First-principles data

When the gas-phase reaction chd → cyclo[CH2CHCHCHCHCH] + H (chd: 1,3-cyclohexadiene) is calculated with a collision-limit estimate on ωB97M(2)//PBE0-D3(BJ) with Lindemann falloff (remark: not checked against measurements), the log k upper limit (base 10, k in s⁻¹) at 300 °C and 100 Pa N2 is -12.3.
When the gas-phase reaction Ni(Me-amd)2 → NiH(Me-amd) + CH3NC(CH3)NCH2 (Me-amd: N,N'-dimethylacetamidinate) is calculated with transition-state theory on CCSD(T)//ωB97M-V with Lindemann falloff (remark: the same calculation in ωB97M-V missed its lab check on main-group rates; the saddle lies below the separated products; a large T1 diagnostic; a ground state's spin is unsure; a bond opens before this saddle, over an unknown barrier; the products need a change of spin), the log k upper limit (base 10, k in s⁻¹) at 300 °C and 100 Pa N2 is -6.2.
We ran a collision-limit estimate on r2SCAN-D4//PBE0-D3(BJ) with Lindemann falloff on the gas-phase reaction CH3CH2CHCH2 → CH3CHCHCH2 + H (remark: not checked against measurements) and found that its log k upper limit (base 10, k in s⁻¹) at 300 °C and 100 Pa N2 is -12.2.
We ran a collision-limit estimate on ωB97M(2)//PBE0-D3(BJ) with Lindemann falloff on the gas-phase reaction Al(CH3)ClF → Al(CH3)F + Cl (remark: not checked against measurements) and found that its log k upper limit (base 10, k in s⁻¹) at 300 °C and 100 Pa N2 is -28.8.
We ran a collision-limit estimate on ωB97M(2)//PBE0-D3(BJ) with Lindemann falloff on the gas-phase reaction AlF → Al + F (remark: not checked against measurements) and found that its log k upper limit (base 10, k in s⁻¹) at 300 °C and 100 Pa N2 is -54.1.
When the gas-phase reaction CH3CH(CH3)CH2CH(CH3)CH3 → CH3CH(CH3)CH2CHCH3 + CH3 is calculated with a collision-limit estimate on ωB97M-V//PBE0-D3(BJ) with Lindemann falloff (remark: not checked against measurements), the log k upper limit (base 10, k in s⁻¹) at 300 °C and 100 Pa N2 is -13.2.
We ran a collision-limit estimate on CCSD(T)//PBE0-D3(BJ) with Lindemann falloff on the gas-phase reaction AlH2(CH3CH(CH3)O) → AlH2 + CH3CH(CH3)O (remark: not checked against measurements) and found that its log k upper limit (base 10, k in s⁻¹) at 300 °C and 100 Pa N2 is -26.6.
We ran transition-state theory on ωB97M-V//PBE0-D3(BJ) with Lindemann falloff on the gas-phase reaction Al(iPr-amd)Cl2 → AlHCl2 + CH3CH(CH3)NC(CH3)NC(CH3)CH3 (iPr-amd: N,N'-diisopropylacetamidinate) (remark: this method missed its lab check on main-group rates; the saddle lies below the separated products; a bond opens before this saddle, over an unknown barrier) and found that its log k upper limit (base 10, k in s⁻¹) at 300 °C and 100 Pa N2 is -8.1.